Calculated properties

1. Nb$_3$SBr$_7$ (space group P3m1, #156), H interstitial defect (H$_\text{i}$): DD-RSH-CAM charge-state transition level (+1/0) referenced to the VBM 1.02 eV, donor ionization energy (+1/0) 1.01 eV, acceptor ionization energy (0/-1) 1.64 eV, charge-state transition level (0/-1) under the CBM 0.39 eV